Calculated properties

formula & system & method & remark & out-of-plane component of the cation–anion relative polar displacement for cation layer 2 [Å] & out-of-plane component of the cation–anion relative polar displacement for cation layer 3 [Å] & out-of-plane component of the cation–anion relative polar displacement for cation layer 4 [Å] & out-of-plane component of the cation–anion relative polar displacement for cation layer 5 [Å] & out-of-plane component of the cation–anion relative polar displacement for cation layer 6 [Å] & out-of-plane component of the cation–anion relative polar displacement for cation layer 7 [Å] \\
\hline
MFM capacitor at V = 0 (film: Pca21 Hf0.5Zr0.5O2 (001), both electrodes: Mo (110)) & 8 cation planes thick, ordered alloy, bcc Mo strained to fit the film, abrupt single-domain model, polarization counted from cubic fluorite, with Zn in place of all the outermost cations and 1 O removed for each outermost cation at its top interface, polarized away from the top interface, planes counted from the interface that the polarization points away from & r2SCAN+rVV10 & not checked against measurements & 0.45 & 0.25 & 0.26 & 0.26 & 0.26 & 0.26 \\
short-circuited TaN(111)/Hf0.5Zr0.5O2(001)/TaN(111) capacitor with a polar Pca2_1 film and Ta-terminated electrodes & film of 10 cation layers, ordered alloy, rock-salt TaN strained to the film lattice, abrupt monodomain model, polarization zero in cubic fluorite, planes indexed from the interface at the tail of P & r2SCAN+rVV10 & not checked against measurements; an electrode reconstructed & 0.30 & 0.31 & 0.31 & 0.32 & 0.32 & 0.32 \\
a shorted capacitor of polar (Pca21) ZrO2 (001) between C-ended TiC(111) electrodes & 8 cation planes thick, rock-salt TiC strained to fit the film, single domain, polarization counted from cubic fluorite, polarity named as it started, planes counted from the interface that the polarization points away from & r2SCAN+rVV10 & not checked against measurements; the film didn't stay uniform, so its phase and any polarization are only the starting ones; an electrode reconstructed; an interface reacted & 0.41 & 0.45 & 0.48 & 0.49 & 0.48 & 0.48 \\
short-circuited TiN(111)/HfO2(001)/TiN(111) capacitor with a polar Pca2_1 film and Ti-terminated electrodes & 8 cation planes thick, rock-salt TiN strained to fit the film, abrupt single-domain model, polarization counted from cubic fluorite, with 1 O removed for each outermost cation at its top interface, polarized toward the top interface, planes counted from the interface that the polarization points away from & r2SCAN+rVV10 & not checked against measurements & 0.24 & 0.25 & 0.26 & 0.26 & 0.25 & 0.23 \\